{"compound": "AuCu3-type YIn₃", "space_group": "Pm3̄m, #221", "system": "r2SCAN-relaxed structure", "method": "r²SCAN + Boltzmann transport with a constant mean free path", "remark": "not checked against measurements", "orbital magnetoresistance with the field perpendicular to the current (three-axis average, field × mean free path = 100 T nm) [%]": 1.6, "orbital magnetoresistance with the field perpendicular to the current (three-axis average, field × mean free path = 1000 T nm) [%]": 37, "orbital LMR at B × MFP = 100 T nm (mean of three axes) [%]": 1.2, "orbital LMR at B × MFP = 1000 T nm (mean of three axes) [%]": 22}
{"compound": "Nb5Sb4", "space_group": "I4/m", "system": "r2SCAN structure", "method": "PBEsol + Boltzmann transport with a constant mean free path", "remark": "the same calculation in r2SCAN missed its lab check", "initial slope dρ_H/dB of the ordinary Hall resistivity for B ∥ a at 295 K (negative if electron-like) [×10⁻¹⁰ m³/C]": -1.40, "normal Hall coefficient at 295 K in a weak magnetic field parallel to c (negative for n-type conduction) [×10⁻¹⁰ m³/C]": -11.2, "295 K ordinary Hall coeff. (low field, avg. over directions, − for electrons, + for holes) [×10⁻¹⁰ m³/C]": -4.67}
{"compound": "tmm adsorbed on Si-terminated tetragonal WSi2(112)", "system": "tmm: trimethylenemethane", "method": "r²SCAN+rVV10//rev-vdW-DF2", "remark": "the same calculation in rev-vdW-DF2 missed its lab check", "formation energy relative to CH₄(g) and H₂(g) [eV]": 2.95}
{"compound": "amorphous phase of InGaZnO₄ (3 K/ps quench)", "system": "O vacancy (charge +1; the missing O was bonded to 2 In and 1 Ga; nearest metals Ga at 1.7 Å, In at 1.9 Å, In at 2.4 Å, Zn at 3.2 Å and Zn at 3.3 Å)", "method": "r²SCAN", "remark": "not checked against measurements; a learned potential made the glass; this form is never the stable one in HSE06", "root-mean-square width of the entire electron spin resonance spectrum arising from indium, gallium and hydrogen hyperfine interactions [mT]": 115.7, "residual In, Ga and H hyperfine-induced ESR width without the dominant nucleus (SD of the full spectrum about its centre) [mT]": 45.4, "effective fraction of the ~170-atom cell over which the spin is delocalised (participation ratio)": 0.051}
{"compound": "O-precovered Ru(0001) (0.25 ML, hcp sites, 2×2)", "system": "surface Ru atom (bonded to O and 9 Ru, and to I of the adsorbate; 1.1 Å below the adsorbate-free surface's top heavy atom; one of 3 alike) beside reacted HI (split into I (on Ru) and H (on Ru)), at a coverage of 0.99/nm²", "method": "r²SCAN on r²SCAN+rVV10 geometries", "remark": "other products may be lower", "net Bader charge of the ruthenium atom in the ground state [e]": 0.25, "atoms-in-molecules (AIM) charge on Ru with the core vacancy present and its charge counted [e]": -0.06}
{"compound": "amorphous indium gallium zinc oxide with an atomic ratio of In:Ga:Zn = 2:1:1", "system": "O atom (bonded to 1 In and 2 Ga; 2.89 Å from the defect) at an O vacancy (charge 0; the missing O was bonded to 1 In, 1 Ga and 2 Zn; nearest metals In at 1.5 Å, Ga at 1.8 Å, Zn at 1.8 Å, Zn at 2.8 Å and Ga at 3.7 Å)", "method": "HSE06 on r²SCAN geometries", "remark": "such values missed their lab check; a learned potential made the glass", "NQCC C_Q for ¹⁷O [MHz]": 5.83}
{"compound": "interstitial H in amorphous In-Ga-Zn oxide (In:Ga:Zn = 2:1:3)", "system": "162-atom sample no. 4", "method": "r²SCAN", "remark": "a learned potential made the glass; not checked against measurements; the RPA puts such levels lower in energy", "level depth E_C − ε(+1/-1) with each charge at its own most stable site (charge -1 limited to the hydride form) [eV]": -1.20}
{"compound": "SrGa2", "space_group": "P6/mmm", "system": "r2SCAN structure", "method": "LAK", "average Fermi velocity [×10⁵ m/s]": 6.54}
{"compound": "interstitial H in amorphous In-Ga-Zn oxide (In:Ga:Zn = 3:1:1)", "system": "mean over samples", "method": "HSE06 (relaxed in HSE06)", "remark": "a learned potential made the glass; not checked against measurements; the RPA puts such levels lower in energy", "level depth E_C − ε(+1/-1) with each charge at its own most stable site (charge -1 limited to the hydride form) [eV]": -1.11}
{"compound": "non-polar orthorhombic (Pbcn) HfO2 with Al on 6.25% of the cation sites, compensating vacancies on 1.56% of the O sites and uncompensated vacancies on 1.56% of the O sites", "system": "fully relaxed, single Hf₃₀Al₂O₆₂ SQS", "method": "r²SCAN+rVV10", "effective coordination of Al atoms": 5.4, "mean interatomic distance from Al to its bonded neighbors [angstrom]": 1.907, "effective coordination of Hf atoms": 5.7, "mean interatomic distance from Hf to its bonded neighbors [angstrom]": 2.076, "effective coordination of O atoms": 2.9, "mean interatomic distance from O to its bonded neighbors [angstrom]": 2.063}
{"compound": "amorphous AlN", "system": "reaction Al-N + H2 → Al-H + H-N of one molecule with one Al-N bond, at one 1.79 Å bond picked for a low product, with the attacked Al bonded to 4 N, and the leaving N to 3 Al at angles of 107° and 136° to the bond, at the transition state", "method": "r²SCAN+rVV10", "remark": "a learned potential made the glass; the attacked bond doesn't fully break", "imaginary frequency (rest of the glass fixed) [1/cm]": 522, "d(Al–N) between the attacked and leaving atoms [angstrom]": 1.80, "d(Al–H) between the attacked atom and the attacking atom from the molecule [angstrom]": 1.93, "H–H separation between the attacking and transferring atoms of the molecule [angstrom]": 0.79, "leaving N–transferred H separation [angstrom]": 2.21}
{"compound": "the gas-phase dissociative electron attachment e⁻ + RhHCl → RhH⁻ + Cl", "method": "ωB97M-V//ωB97X-D3(BJ)", "remark": "not checked against measurements", "thermochemical threshold at 0 K [eV]": 2.43}
{"compound": "boron nitride (BN)", "space_group": "F4̄3m, #216", "system": "O on the N site, ground-state configuration in each charge state", "method": "DD-r²SCAN", "remark": "not checked against measurements", "relaxation volume ΔV_rel of the +1 charge state, Fermi energy at the valence band edge [Å3]": 0.4, "V_rel (q = +1, E_F = CBM) [Å3]": 1.0, "slope of defect formation energy vs. (001) biaxial tensile strain, charge state +1, Fermi level at VBM [meV/%]": -15, "formation energy strain slope, uniaxial tension ∥ [110], q = +1, E_F − E_VBM = 0 [meV/%]": -8}
{"compound": "amorphous In-Ga-Zn oxide (In:Ga:Zn = 1:3:2)", "system": "O atom (bonded to 1 Ga and 2 Zn; 2.65 Å from the defect) at interstitial H (charge -1; as H on metal; nearest metals Ga at 1.6 Å, Ga at 2.5 Å, Zn at 2.8 Å, Zn at 2.9 Å and Zn at 3.4 Å)", "method": "LAK on r²SCAN geometries", "remark": "such values missed their lab check; a learned potential made the glass; usually not the lowest form at this charge; includes a lasting rearrangement of the glass", "NQCC C_Q for ¹⁷O [MHz]": 4.16}
{"compound": "phosphosilicate glass with one P to eight Si (modelled as Si32P4O74)", "system": "reaction P-O + NH3 → P-NH2 + H-O of one molecule with one P-O bond, at one 1.58 Å bond picked for a low product, with the attacked P bonded to 4 O, and the leaving O to 1 P and 1 Si at an angle of 147° to the bond", "method": "rev-vdW-DF2 on r²SCAN+rVV10 geometries", "remark": "barely checked against measurements; the glass is a bond-switching model; probably about 0.2 eV too low, to judge by coupled cluster on molecules; the highest of 2 saddles; the H passes by way of another atom; a higher saddle may lie on the way", "barrier height ΔE‡ relative to the infinitely separated molecule and glass [eV]": 1.09}
{"compound": "gaseous WOCl4", "system": "name: tetrachlorooxotungsten", "method": "ωB97M-V//ωB97X-D3(BJ)", "W 5d contribution to the orbital occupied by the extra electron at the optimized anion geometry [%]": 68, "Cl 3p contribution to the orbital occupied by the extra electron at the optimized anion geometry [%]": 29, "r_rms of the extra electron's orbital in the relaxed anion [angstrom]": 1.7}
{"compound": "wurtzite GaN with B on 8.33% of the cation sites", "system": "(0001) film at -3% biaxial strain, one quasi-random Ga44B4N48 cell", "method": "r²SCAN", "remark": "the same calculation in r2SCAN+rVV10 missed its lab check", "in-plane optical dielectric constant (perpendicular to c)": 5.16, "ε_zz^∞ (z ∥ c)": 5.62}
{"compound": "m-hafnium(IV) oxide", "system": "P on the Hf site, charge state -1, C1 symmetry", "method": "r²SCAN", "average distance between the defect P atom and 3 neighboring O atoms [angstrom]": 1.667, "total spin magnetic moment [μB]": 0}
{"compound": "pseudomorphic Ir on Cu(111)", "method": "RPBE", "remark": "the same calculation in r2SCAN+rVV10 missed its lab check on wetting; a stack has a lower form in a 2×2 cell", "film growth energy per atom for monolayer 2, referenced to the relaxed bulk metal [eV]": 0.44, "film growth energy per atom for monolayer 3, referenced to the relaxed bulk metal [eV]": 0.24}
{"compound": "gas-phase ion-pair formation e⁻ + InH(OEt) → InH⁻ + OEt⁺ (rearranged) + e⁻", "method": "B2GP-PLYP-D3(BJ)//ωB97X-D3(BJ)", "remark": "not checked against measurements", "thermochemical threshold at 0 K [eV]": 7.89}
{"compound": "hydroxylated α-Al2O3(0001), with 15.3 bridging OH per nm²", "system": "reaction O-H* + Hf(NEt2)4 → O-Hf(NEt2)3* + HNEt2 (first ligand exchange), 1.37 nm² cell", "method": "rev-vdW-DF2//r²SCAN+rVV10", "remark": "not checked against measurements; includes a rearrangement after desorption; other bonds change too", "desorption energy of the gas-phase product [eV]": -1.08}
{"compound": "amorphous SiO2 with 4.1 OH per nm²", "system": "etch step (*O)2Si(OH)2 + HF(g) + NH3(g) → (*O)SiF(OH)2 + *OH + NH3(g) (HF breaking the Si-O back bond, with NH3 as the proton's relay), at a site where one Si atom starts bonded to O at 1.60, O at 1.63, O at 1.64, O at 1.64 Å, 1.45 nm² cell", "method": "r²SCAN+rVV10", "remark": "one patch of a glass that a learned potential made; one site of one small amorphous model; the saddle covers only a later part of the step; the surface is metastable, as it has a lower form", "lower bound on the imaginary frequency of the transition state [1/cm]": 94}
{"compound": "cobalt metal (Co)", "space_group": "Fm3̄m, #225", "system": "substitutional Ta atom", "method": "RPBE", "remark": "this method missed its lab check", "formation energy change ΔE_form for a -1.5% hydrostatic change in cell volume [meV]": 109, "formation energy change ΔE_form for a +1.5% hydrostatic change in cell volume [meV]": -103, "formation energy relative to the unstrained crystal at -2% biaxial strain in the (111) plane [meV]": 223, "formation energy relative to the unstrained crystal at +2% biaxial strain in the (111) plane [meV]": -187, "change in defect formation energy at -1% strain under uniaxial stress along [100] [meV]": 19, "change in defect formation energy at +1% strain under uniaxial stress along [100] [meV]": -19}
{"compound": "first intermediate in the aqueous oxidation of the Ge-Si bond of Ge(SiH3)2(OH)-SiH3 (a cluster model of SiGe) by HO2⁻", "system": "3 further explicit waters, etchant at 1 mol/L, multistep oxidation; at this point: with the bond whole", "method": "B3LYP-D4/C-PCM", "Ge–Si(leaving group) distance [angstrom]": 2.412}